Computed values

CrO₃ (chromium trioxide) in Ama2, -1.5% uniaxial strain along [001]
functional: PBEsol
computed smallest direct gap: 2.003 eV
measured: unstrained CrO3 (Ama2): optical gap = 2.0 eV